With ωB97M-V//ωB97X-D3(BJ), we obtain for the gas-phase dissociative ionization e⁻ + Sc(NH2)(OEt)2 → Sc(OEt)2 + NH2⁺ + 2 e⁻ (remark: not checked against measurements) an E_th (thermochemical, 0 K) of 15.37 eV.
Calculations on the gas-phase acac/silyl exchange Ir(acac)(cod) + SiHCl₃ → Ir(SiCl₃)(cod) + Hacac (Hacac: acetylacetone (enol), acac: acetylacetonate, cod: 1,5-cyclooctadiene) with PW6B95-D3(BJ)//ωB97X-D3(BJ) (remark: not checked against measurements) yield a H(TS) − ΣH(isolated starting reactants) at 298 K for step 2 of 2 on the singlet path of 32.0 kJ/mol.
With B3LYP-D4/C-PCM with no outer waters, we obtain for the aqueous [GeF(H₂O)₂]⁺ ion (trigonal pyramidal, spin multiplicity 1) a Ge-F distance of 1.813 Å and a Ge–O(water) bond distance of 2.093 Å.
Calculations on one Re atom on free-standing monolayer 1H-WSe2 with one Se vacancy in the upper face (where it lands from above, in a periodic sheet of 80 atoms) with HSE06+rVV10 on r²SCAN+rVV10 geometries yield a highest occupied level relative to vacuum on the atom side of -5.38 eV and a lowest unoccupied level relative to vacuum on the atom side of -3.46 eV.
With HSE06 on r²SCAN geometries, we obtain for an O atom (of a hydroxyl; neighbours Zn at 2.00 Å (which has 3 O), Zn at 2.10 Å (4 O), Zn at 2.20 Å (5 O); H at 0.990 Å; 0.99 Å from the defect) at interstitial H (charge -1; as a hydroxyl; nearest metals Zn at 2.3 Å, Zn at 2.4 Å, Zn at 2.6 Å, Ga at 2.6 Å and Zn at 2.6 Å) in amorphous Ga-Zn oxide (Ga:Zn = 1:5) (remark: such values missed their lab check; a learned potential made the glass; metals trap two of the electrons, and in HSE06 such forms are almost never as stable as charge +1; includes a lasting rearrangement of the glass) a ¹⁷O quadrupole coupling C_Q (eQV_zz/h) of -3.95 MHz and an electric-field-gradient (EFG) asymmetry η of 0.73.
Calculations on the etch step (*C)2CH2 + H(g) → (*C)CH3 + *C• (H• breaking the C-C back bond; once the site has reacted with 1 H2) on diamond(100)-(2×1) with H on both atoms of every dimer, one each (1.01 nm² surface cell) with RPBE//r²SCAN+rVV10 (remark: r2SCAN+rVV10 missed its lab check on barriers; semilocal DFT tends to lower or remove radicals' barriers) yield a reaction barrier with respect to the adsorbed reactant of 1.40 eV, a transition-state energy relative to the separated reactants of 1.48 eV, an activation barrier in the reverse direction of 1.34 eV and an E_a,overall (largest rise from any state to a later one) of 1.48 eV.
With transition-state theory on RPBE//r²SCAN+rVV10, we obtain for the reaction O-ZnMe* + H2O → O-Zn(OH)* + CH4 (co-reactant's ligand exchange; following O-H* + ZnMe2 → O-ZnMe* + CH4; the grafted Zn is bonded to two O of the surface) on amorphous InGaZnO₄ with 6.9 × 10¹⁴ OH groups/cm² (1.16 nm² supercell) (remark: r2SCAN+rVV10 missed its lab check on barriers; a lower path may exist; one patch of a glass that a learned potential made; the barrier may be largely the molecule's release from another site) a common logarithm of the reaction rate in s⁻¹ per open site under 1 Torr of reactant gas at 100 °C of -17.7, a common logarithm of the reaction rate in s⁻¹ per open site under 1 Torr of reactant gas at 200 °C of -13.7, a common logarithm of the reaction rate in s⁻¹ per open site under 1 Torr of reactant gas at 300 °C of -11.1 and a common logarithm of the reaction rate in s⁻¹ per open site under 1 Torr of reactant gas at 400 °C of -9.3.
Calculations on a freestanding Hf₀.₅Zr₀.₅O₂ membrane with (001) faces and 6 cation layers, derived from the monoclinic P21/c polymorph (alternating Hf/Zr layers, coverage of 4 H₂O per 27 Å² surface cell on each side) with HSE06 on r²SCAN+rVV10 geometries (remark: not checked against measurements; some molecules are loosely bound and turn easily; sensitive to the arrangement of H; the k-mesh can miss a band edge) yield an ionisation energy on the lower-vacuum-level side of 7.49 eV and an electron affinity χ at the face with the lower vacuum level of 2.00 eV.
Calculations on an In atom (neighbours O at 2.05, 2.13 and 2.21 Å; nearest metal Zn at 2.95 Å; 2.86 Å from the defect) with the most spin in its sphere at an O vacancy holding one H (charge 0; as H on metal; the missing O was bonded to 2 In and 1 Zn; nearest metals Zn at 1.9 Å, In at 2.1 Å, In at 2.9 Å, In at 3.2 Å and In at 3.4 Å) in indium zinc oxide (amorphous, 1 In per 1 Zn) with LAK on r²SCAN geometries (remark: not checked against measurements; a learned potential made the glass; it may ionize in a larger cell; the isotropic part lacks core polarization; this form is never the stable one in HSE06) yield an isotropic part of the ¹¹⁵In hyperfine tensor of 7878 MHz, a ¹¹⁵In A-tensor principal value (smallest by absolute value) of 7775 MHz, a principal ¹¹⁵In hyperfine coupling constant of intermediate magnitude of 7778 MHz and a principal ¹¹⁵In hyperfine coupling constant of greatest magnitude of 8081 MHz.
With r²SCAN, we obtain for the (Al_In–N_O) defect complex in bixbyite In₂O₃ (charge +2, C1 symmetry, local vibrational mode: the 2nd highest of 3 found about its light atoms, shared by the defect's Al and N) (remark: its lab check passed, but had no case like this) an ω_harm of 682 cm-1 and a harmonic vibrational frequency with the defect's ¹⁴N replaced by ¹⁵N of 670 cm-1.
With rev-vdW-DF2, we obtain for a 2-atom Sn cluster on β-Si3N4(10-10) with 4.5 NH2 and 4.5 NH per nm² (unreacted with the surface) (remark: the same calculation in r2SCAN+rVV10 missed its lab check; may include a change of the surface itself) a heaped or upright minus flat-lying energy difference of 0.71 eV.
With TASK on r²SCAN geometries, we obtain for InSb (F-43m) with Te replacing 3.12% of the Sb atoms (4.5×10²⁰ cm⁻³) (periodically arranged neutral impurities, cell dimensions from r2SCAN+rVV10 for the undoped crystal, no spin-orbit interaction) (remark: not checked against measurements) a folding-corrected band slope dE/dk at the Fermi surface relative to the undoped band's of 0.98, an unfolded spectral weight at the Fermi level of 97 %, a tellurium admixture in the band at the Fermi energy of 2.8 % and a site-projected band weight at the Fermi surface (replaced atom, before doping) of 1.6 %.